Computed values

Task: estimate the r²SCAN+U result for TlFe(SO4)2 (R-3).
Answer: calculated least direct gap slope with log volume 3.11 eV, log moment slope with log volume 0.00 and hydrostatic bulk modulus 27.4 GPa

Q: What does DFT-HSE06 give for WRb2F6 (P-3m1)?
A: The calculated band gap is 2.0 eV.

Task: estimate the DFT-r2SCAN result for Rh6Zn5As (Immm).
Answer: electrons per atom (filled shells, Rh 4d) 8.6, band centre from the Fermi level (filled shells, Rh 4d) -2.38 eV, electrons per atom (filled shells, Zn 3d) 10, band centre from the Fermi level (filled shells, Zn 3d) -7.04 eV, electrons per atom (filled shells, As 4s) 1.5 and band centre from the Fermi level (filled shells, As 4s) -12.71 eV

Task: estimate the DFT-r2SCAN result for CsBrF4 (Immm).
Answer: field gradient Vzz (Cs) -3.71 ×10²¹ V/m², field gradient's asymmetry (Cs) 0.32, quadrupole coupling size (Cs) 0.307 MHz and highest NQR line (Cs) 0.065 MHz